Benchmark for Sr3AlSb3 (Cmce)

Bulk modulus: calculated: r2SCAN+rVV10 39 GPa; DFT (LDA) 40 GPa; DFT-r2SCAN 37 GPa | experiment: 34.2 GPa (speed of sound)
Density: calculated: r2SCAN+rVV10 4.56 g/cm³; DFT (LDA) 4.83 g/cm³; DFT-r2SCAN 4.5 g/cm³ | experiment: 4.58 g/cm³ (orthorhombic, calculated from the unit cell, X-ray diffraction); 4.68 g/cm³ (orthorhombic, experimental)
Band gap: calculated: G0W0 with spin-orbit coupling 1.18 eV; DFT (LDA) 0.39 eV; DD-r2SCANH with spin-orbit coupling 1.08 eV; DFT-r2SCAN 0.85 eV; G0W0@r2SCAN, by G0W0 to which the spectrum is moved 1.35 eV; DFT-HSE06 1.03 eV; r2SCAN+rVV10 0.80 eV; G0W0@r2SCAN 1.35 eV; DD-RSH-CAM with spin-orbit coupling 0.93 eV; HSE06 with spin-orbit coupling 0.83 eV | experiment: 0.7 eV